Simulation summary

Compound  Space group  System  Functional  Result
WMo<sub>2</sub>Ge<sub>2</sub>Si<sub>4</sub>  C2/m, no. 12  -  r2SCAN  mean atomic volume 14 A^3/atom
PuSe  Pm-3m  -  vdW-DF2  Debye temperature from elastic wave velocities 175.4 K
B<sub>2</sub>Al<sub>3</sub>NP<sub>4</sub>  R3m, no. 160  -  HSE06  E<sub>form</sub> -0.5 eV atom⁻¹
NbFeIrNi  Pmmm  -1.5% biaxial strain in the (001) plane  PBEsol  average of the two in-plane principal stresses (tension taken as positive) -5.765 GPa